Calculated properties

formula  space group  functional  mean plasma frequency [eV]
Ni3Pt4Ga  I4/mmm  r2SCAN, from the Fermi surface  4.63
B19 MoIr  Pmma  r2SCAN, from the Fermi surface  6.85
full-Heusler Co2MnAl  -  r2SCAN, from the Fermi surface  2.24
Cu5S4  I-42m  r2SCAN, from the Fermi surface  3.95
UV2Al20  Fd-3m  r2SCAN, from the Fermi surface  2.12
ScMnAl4  I4/mmm  r2SCAN, from the Fermi surface  3.73
GdDy3Ni4  Pm  r2SCAN, from the Fermi surface  3.41
Ta4CN  C2/m  r2SCAN, from the Fermi surface  5.53
Sc5Rh4Ag  P4/mmm  r2SCAN, from the Fermi surface  4.17
TiCu3Al2  P-3m1  r2SCAN, from the Fermi surface  5.00
NiCu2Zn  P4/mmm  r2SCAN, from the Fermi surface  6.00
Rh7Zn  Fm-3m  r2SCAN, from the Fermi surface  7.35
SrIr2Al5  Immm  r2SCAN, from the Fermi surface  4.66
Ni3Si  Pm-3m  r2SCAN, from the Fermi surface  1.96
yttrium dialuminide  Cmmm  r2SCAN, from the Fermi surface  4.05
Ca2Rh2Zn  Immm  r2SCAN, from the Fermi surface  4.05